With r2SCAN+U, we obtain for cubic Cs₂KMoF₆ (Fm3̄m) (remark: the magnetic order is undecided) a net spin moment of 0.30 μB per atom. With GGA-PBEsol, we obtain for Sr4PtCu3 (Pmm2) a net spin moment of 0.00 μB per atom. Calculations on monoclinic Sc₂ZrN₃ (C2/m) with r²SCAN yield a net spin moment of 0.00 μB per atom. Calculations on Ba3Ti3O6(BO3)2 (P-62m) with r²SCAN yield a net spin moment of 0.00 μB per atom.